Compound	Symmetry	System	Method	Remark	Density of states within about 0.4 eV of the Fermi energy [states/eV per atom]
Ag3Cu2	#166	neutral vacancy on the Ag sublattice (VAg) (next to 9 Ag and 3 Cu), 35-atom cell	vdW-DF3-opt2	-	0.285
MgIn7	#225	neutral vacancy on the In sublattice (VIn) (next to 10 In and 2 Mg), 32-atom cell	r2SCAN meta-GGA	doubtful	0.470
TaW2MoP4	P3m1	-	BEEF-vdW	-	0.419
W3GeSi5	#42	-	DFT (PBEsol)	-	0.149